DFT results

rock-salt TlBr (Fm-3m, #225), in the unit cell of TlI; r2SCAN; directionally averaged hole effective mass (harmonic mean): 0.629 mₑ; vs measured: unstrained TlBr (cubic, Pm-3m): hole mass = 0.7 m_e (polaron)
ZrO2 (Pca21); PBEsol; directionally averaged hole effective mass (harmonic mean): 1.931 mₑ
Ga2SeS (P6_3mc, #186), biaxially strained by -1.5% in the (0001) plane, cell otherwise fixed; r2SCAN+D4; directionally averaged hole effective mass (harmonic mean): 0.413 mₑ; strain energy: 5.019 meV per atom; ⟨σ∥⟩ (tension positive): -2.399 GPa
Pb2SnHfO6 (P4/mmm, #123), in the unit cell of Pb2SnTiO6; PBE (remark: doubtful); directionally averaged hole effective mass (harmonic mean): 0.491 mₑ
Al4Sb3As (P-43m, #215); AM05; directionally averaged hole effective mass (harmonic mean): 0.160 mₑ
PbCu2O2 (I4_1/amd, #141); PBE (remark: doubtful); directionally averaged hole effective mass (harmonic mean): 1.065 mₑ
Li2TaNbO6 (Fm-3m, #225), P = 10 GPa; PBEsol (remark: doubtful); directionally averaged hole effective mass (harmonic mean): 1.574 mₑ
SiZr2GeO8 (P-4m2, #115); PBEsol; directionally averaged hole effective mass (harmonic mean): 3.040 mₑ